DFT results

crystal & symmetry & system & method & Fermi-level DOS per atom [states/(eV atom)] \\
\hline
CoSi2 & Fm-3m & randomly placed Ge atoms on Si sites, 5.8 per 100 lattice sites, or 9% of the Si sites & DFT-PBEsol & 0.33 \\